{"compound": "sphalerite-type GaN with Mg and Mo occupying 12.5% and 4.17% of the cation sublattice, respectively", "system": "stress-free, one quasi-random Ga40Mg6Mo2N48 cell", "method": "LDA", "remark": "not checked against measurements", "lattice constant a [angstrom]": 4.496}
{"compound": "perovskite KTaO3", "system": "(111) film at 0% biaxial strain, space group Pm-3m, pseudocubic axes a ≤ b ≤ c", "method": "PBEsol", "remark": "not checked against measurements", "a [angstrom]": 3.987, "lattice parameter b [angstrom]": 3.987, "c [angstrom]": 3.987, "V/Z [Å^3]": 63.36, "⟨B–X–B⟩ angle (B = octahedral cation, X = bridging anion) [°]": 180.0}
{"compound": "AlN, layered hexagonal, buckling suppressed by constraint, cation-site dopants Mg (16.7%) and Si (16.7%)", "system": "clamped to the wurtzite phase's (0001) plane at +2% biaxial strain, one quasi-random Al32Mg8Si8N48 cell", "method": "PBEsol", "remark": "not checked against measurements", "lattice constant a [angstrom]": 3.188, "lattice parameter c [angstrom]": 4.315}
{"compound": "layered hexagonal (held flat) AlN with C on 2.08% of the anion sites and O on 2.08% of the anion sites", "system": "stress-free, Al48CN46O cell", "method": "LDA", "remark": "not checked against measurements", "lattice constant a [angstrom]": 3.275, "lattice parameter c [angstrom]": 4.123}
{"compound": "rock salt Al0.75Sc0.25N with Zn on 8.33% of the cation sites and Zr on 8.33% of the cation sites", "system": "stress-free, one quasi-random Al28Sc12Zr4Zn4N48 cell", "method": "PBEsol", "remark": "not checked against measurements", "lattice constant a [angstrom]": 4.248}
{"compound": "(Be, Hf)-codoped w-GaN with Be on 16.7% and Hf on 16.7% of cation sites", "system": "stress-free, one quasi-random Ga32Be8Hf8N48 cell", "method": "r²SCAN", "remark": "not checked against measurements", "lattice constant a [angstrom]": 3.207, "lattice parameter c [angstrom]": 5.087}
{"compound": "perovskite-phase CaTiO3 with 1 gallium and 1 tantalum co-substituted for titanium in every 8 formula units", "system": "lowest arrangement found, stress-free, space group P1, pseudocubic axes a ≤ b ≤ c", "method": "LDA", "remark": "not checked against measurements", "a [angstrom]": 3.769, "lattice parameter b [angstrom]": 3.785, "c [angstrom]": 3.786, "V/Z [Å^3]": 53.99, "⟨B–X–B⟩ angle (B = octahedral cation, X = bridging anion) [°]": 152.4, "largest departure of a unit-cell angle from 90° [°]": 1.3}
{"compound": "layered hexagonal (held flat) Al0.75Sc0.25N with Hf on 6.25% of the cation sites and compensating vacancies on 2.08% of the cation sites", "system": "clamped to the wurtzite phase's (0001) plane at +1% biaxial strain, one quasi-random Al32Sc12Hf3N48 cell", "method": "r²SCAN", "remark": "not checked against measurements", "lattice constant a [angstrom]": 3.309, "lattice parameter c [angstrom]": 4.463}
{"compound": "polar orthorhombic (Pca21) HfO2 with Ho on 12.5% of the cation sites and compensating vacancies on 3.12% of the O sites", "system": "stress-free, one quasi-random Hf28Ho4O62 cell", "method": "PBEsol", "remark": "not checked against measurements", "lattice constant a [angstrom]": 5.240, "lattice constant b [angstrom]": 5.055, "lattice parameter c [angstrom]": 5.104}
{"compound": "rock-salt BaO with 1 Mg for Ba in 16 formula units", "system": "stress-free, space group R3m, pseudocubic axes a ≤ b ≤ c", "method": "PBEsol", "remark": "not checked against measurements", "a [angstrom]": 5.464, "lattice parameter b [angstrom]": 5.464, "c [angstrom]": 5.464, "V/Z [Å^3]": 40.77, "largest departure of a unit-cell angle from 90° [°]": 0.3}
{"compound": "layered hexagonal (held flat) AlN with Mg on 8.33% of the cation sites and Si on 8.33% of the cation sites", "system": "clamped to the wurtzite phase's (0001) plane at +1% biaxial strain, one quasi-random Al40Mg4Si4N48 cell", "method": "r²SCAN+rVV10", "remark": "not checked against measurements", "lattice constant a [angstrom]": 3.140, "lattice parameter c [angstrom]": 4.348}
{"compound": "cubic zinc-blende BeO with 16.7% of the cations substituted by Mg", "system": "stress-free, one quasi-random Be40Mg8O48 cell", "method": "LDA", "remark": "not checked against measurements", "lattice constant a [angstrom]": 3.888}
{"compound": "rock salt AlN with Ga on 12.5% of the cation sites and Lu on 12.5% of the cation sites", "system": "stress-free, one quasi-random Al36Ga6Lu6N48 cell", "method": "PBEsol", "remark": "not checked against measurements", "lattice constant a [angstrom]": 4.179}
{"compound": "praseodymium-doped HfO2 in the polar Pca2_1 phase, Pr on 18.8% of cation sites with compensating V_O on 4.69% of O sites", "system": "stress-free, one quasi-random Hf26Pr6O61 cell", "method": "r²SCAN+rVV10", "remark": "not checked against measurements; the polar phase is strongly distorted", "lattice constant a [angstrom]": 5.273, "lattice constant b [angstrom]": 5.124, "lattice parameter c [angstrom]": 5.170}
{"compound": "La-substituted rutile TiO2 with interstitial lithium (16-f.u. supercell, 1 La_Ti, 1 Li_i)", "system": "lowest arrangement found, stress-free, space group P1, the ideal rutile cell's axes a ≤ b", "method": "r²SCAN+rVV10", "remark": "not checked against measurements; the rutile cell is partly reconstructed; the rutile cell can't hold a distortion that may lower it", "a [angstrom]": 4.634, "lattice parameter b [angstrom]": 4.684, "c [angstrom]": 3.004, "V/Z [Å^3]": 32.60, "largest departure of a unit-cell angle from 90° [°]": 0.9}
{"compound": "perovskite-phase SrZrO3 with 1 zinc and 2 niobium co-substituted for zirconium in every 8 formula units", "system": "lowest arrangement found, stress-free, space group P-1, pseudocubic axes a ≤ b ≤ c", "method": "LDA", "remark": "not checked against measurements", "a [angstrom]": 4.011, "lattice parameter b [angstrom]": 4.016, "c [angstrom]": 4.026, "V/Z [Å^3]": 64.84, "⟨B–X–B⟩ angle (B = octahedral cation, X = bridging anion) [°]": 156.3, "largest departure of a unit-cell angle from 90° [°]": 0.4}
{"compound": "cubic rocksalt (B1) AlN with magnesium and vanadium substituting 8.33% and 4.17% of the cations, respectively", "system": "stress-free, one quasi-random Al42Mg4V2N48 cell", "method": "PBEsol", "remark": "not checked against measurements", "lattice constant a [angstrom]": 4.073}
{"compound": "layered hexagonal (held flat) AlN with Y on 16.7% of the cation sites, with the dopants filling whole columns along c", "system": "stress-free, Al40Y8N48 cell", "method": "LDA", "remark": "not checked against measurements", "lattice constant a [angstrom]": 3.362, "lattice parameter c [angstrom]": 4.396}
{"compound": "sodium-doped HfO2 in the polar Pca2_1 phase, Na on 6.25% of cation sites with compensating V_O on 4.69% of O sites", "system": "stress-free, one quasi-random Hf30Na2O61 cell", "method": "r²SCAN", "remark": "not checked against measurements", "lattice constant a [angstrom]": 5.222, "lattice constant b [angstrom]": 5.046, "lattice parameter c [angstrom]": 5.097}
{"compound": "perovskite BaTiO3/CaTiO3 (001) superlattice", "system": "1 and 1 cation planes in turn, stress-free, space group Pmm2, pseudocubic axes a ≤ b", "method": "r²SCAN+rVV10", "remark": "not checked against measurements", "a [angstrom]": 3.890, "lattice parameter b [angstrom]": 4.034, "c [angstrom]": 3.885, "V/Z [Å^3]": 60.96, "⟨B–X–B⟩ angle (B = octahedral cation, X = bridging anion) [°]": 170.7}
{"compound": "perovskite (SrTiO3)_8 containing 1 Sr-site Na and 1 Ti-site Nb", "system": "one quasi-random cell, stress-free, space group Cm, pseudocubic axes a ≤ b ≤ c", "method": "PBEsol", "remark": "not checked against measurements", "a [angstrom]": 3.895, "lattice parameter b [angstrom]": 3.902, "c [angstrom]": 3.902, "V/Z [Å^3]": 59.29, "⟨B–X–B⟩ angle (B = octahedral cation, X = bridging anion) [°]": 169.0, "largest departure of a unit-cell angle from 90° [°]": 0.1}
{"compound": "GaN, layered hexagonal, buckling suppressed by constraint, cation-site dopants Zn (8.33%) and Si (8.33%)", "system": "clamped to the wurtzite phase's (0001) plane at +2% biaxial strain, one quasi-random Ga40Zn4Si4N48 cell", "method": "LDA", "remark": "not checked against measurements", "lattice constant a [angstrom]": 3.201, "lattice parameter c [angstrom]": 4.776}
{"compound": "magnesium-substituted zincblende AlN with a cation-site dopant fraction of 18.8% balanced by vacancies at 6.25% of the nitrogen positions", "system": "stress-free, one quasi-random Al39Mg9N45 cell", "method": "r²SCAN+rVV10", "remark": "not checked against measurements", "lattice constant a [angstrom]": 4.451}
{"compound": "sphalerite-type AlN with Ga and Y occupying 16.7% and 16.7% of the cation sublattice, respectively", "system": "stress-free, one quasi-random Al32Ga8Y8N48 cell", "method": "PBEsol", "remark": "not checked against measurements", "lattice constant a [angstrom]": 4.533}
{"compound": "sphalerite-type AlN with Mg and V occupying 25% and 12.5% of the cation sublattice, respectively", "system": "stress-free, one quasi-random Al30Mg12V6N48 cell", "method": "PBEsol", "remark": "not checked against measurements", "lattice constant a [angstrom]": 4.465}
{"compound": "cubic rocksalt (B1) Al0.67Sc0.33N with magnesium and titanium substituting 4.17% and 4.17% of the cations, respectively", "system": "stress-free, one quasi-random Al28Sc16Ti2Mg2N48 cell", "method": "r²SCAN+rVV10", "remark": "not checked against measurements", "lattice constant a [angstrom]": 4.231}
{"compound": "AlN with 6.25% cation-site Zr doping compensated by 2.08% cation-site vacancies in the layered-hexagonal (h-BN-type) phase, layers held planar", "system": "clamped to the wurtzite phase's (0001) plane at -1% biaxial strain, one quasi-random Al44Zr3N48 cell", "method": "LDA", "remark": "not checked against measurements", "lattice constant a [angstrom]": 3.102, "lattice parameter c [angstrom]": 4.441}
{"compound": "Zr-doped rocksalt Zn0.67Mg0.33O with Zr on 4.17% of cation sites and charge-compensating cation vacancies on 4.17%", "system": "stress-free, one quasi-random Zn28Mg16Zr2O48 cell", "method": "PBEsol", "remark": "not checked against measurements", "lattice constant a [angstrom]": 4.267}
{"compound": "perovskite-phase SrZrO3 with 1 magnesium and 2 tantalum co-substituted for zirconium in every 8 formula units", "system": "lowest arrangement found, stress-free, space group P-1, pseudocubic axes a ≤ b ≤ c", "method": "r²SCAN+rVV10", "remark": "not checked against measurements", "a [angstrom]": 4.054, "lattice parameter b [angstrom]": 4.058, "c [angstrom]": 4.064, "V/Z [Å^3]": 66.86, "⟨B–X–B⟩ angle (B = octahedral cation, X = bridging anion) [°]": 158.8, "largest departure of a unit-cell angle from 90° [°]": 0.1}
{"compound": "cubic rocksalt (B1) AlN with beryllium and titanium substituting 12.5% and 12.5% of the cations, respectively", "system": "stress-free, one quasi-random Al36Be6Ti6N48 cell", "method": "r²SCAN", "remark": "not checked against measurements", "lattice constant a [angstrom]": 4.060}
{"compound": "polar orthorhombic (Pca21) Hf0.5Zr0.5O2 with Sr on 3.12% of the cation sites, compensating vacancies on 1.56% of the O sites and uncompensated vacancies on 3.12% of the O sites", "system": "stress-free, one quasi-random Zr16Hf15SrO61 cell", "method": "r²SCAN", "remark": "not checked against measurements", "lattice constant a [angstrom]": 5.253, "lattice constant b [angstrom]": 5.062, "lattice parameter c [angstrom]": 5.099}
{"compound": "zinc blende GaN with Zn on 25% of the cation sites and W on 8.33% of the cation sites", "system": "stress-free, one quasi-random Ga32Zn12W4N48 cell", "method": "r²SCAN", "remark": "not checked against measurements", "lattice constant a [angstrom]": 4.550}